DFT (PBEsol) gives BaSrTi2O6 (Fm-3m) (at 20 GPa) a volume of 11.1 Å³ per atom.

DFT (r2SCAN) gives Na2O (Pnma) an energy relative to the P63/mmc structure of -91.48 meV/atom.

GFN1-xTB (tight binding) gives Ti4SSe7 (P3m1) (remark: doubtful: it relaxed to a cell whose proportions differ from the given one's by over 8%) a volume of 19.0 Å³ per atom.

DFT (PBE) predicts that TaBiBa<sub>2</sub>O<sub>6</sub> (Pmm2) has a lattice constant a of 4.079 Å, a lattice constant b of 8.041 Å, a lattice constant c of 5.572 Å, a density of 6.911 g/cm³, a mean distance to the nearest neighbour of 2.140 Å and a shortest distance from Bi to its first shell of neighbours of 2.207 Å.

DFT (r2SCAN) gives Pb2HfTiO6 (P4/mmm) (at 6 GPa) a hole mass (harmonic mean over directions) of 0.448 m_e.

DFT (LDA) gives HfCe<sub>3</sub>O<sub>8</sub> (C2/m) a computed smallest direct gap of 1.954 eV.

DFT (PBEsol) gives TaZrPb<sub>2</sub>O<sub>6</sub> (P4/mmm) a volume of 13.7 Å³ per atom.

DFT (r2SCAN) gives SnIn (P3m1) a lattice constant a of 3.298 Å, a lattice constant c of 11.43 Å, a density of 7.201 g/cm³ and a mean distance to the nearest neighbour of 3.298 Å.